Computed values

Calculations on neutral V_{Ti} (site 1 of 2) in Ti6C5O [C2/m, #12] (36-atom cell, from the pure elements) with PET-MAD-S 1.6 (machine-learned potential) yield a defect formation enthalpy ΔH_f of 7.02 eV. Calculations on a (100) slab of GdTe2 [P4/nmm, #129] (11.0 Å film) with PBEsol yield an E_vac − E_F of 5.04 eV. Calculations on a (100) slab of Zn2Cr3O8 [C2/m, #12] (4.7 Å film) with PBEsol yield a magnetic moment of 0.46 Bohr magnetons per atom. With r²SCAN+D3(BJ)-ATM, we obtain for Zn_{Al} in ScCu4Al [F-43m, #216] (1 in 4) a substitutional energy of 0.47 eV. Calculations on IrNiSi [F-43m, #216] with PBEsol yield a lowest optical phonon frequency at Γ (imaginary shown as negative) of 232.0 cm^-1. Calculations on a (010) slab of BaCaSi [Pnma, #62] (5.0 Å film) with HSE06 yield a computed lowest direct band-gap energy E_dir of 0.197 eV. With HISS, we obtain for neutral Al_{P} (next to 2 Al and 2 Ga) in Ga4AlP4As [I-4m2, #119] (50-atom cell) (remark: doubtful) a computed width of the largest electronic gap close to E_F of 0.747 eV. Calculations on a (100) slab of Y4CS3 [I4/mmm, #139] (13.4 Å film) with r2SCAN yield a surface energy γ of 0.72 J m-2.